According to r2SCAN+rVV10, SrAsH in R3m (-1.5% biaxial strain in the (0001) plane) has an atomic volume of 22 Å³/atom.

At the SCAN+rVV10 level, BiCsSe2 in R-3m shows an atomic volume of 34 Å³/atom.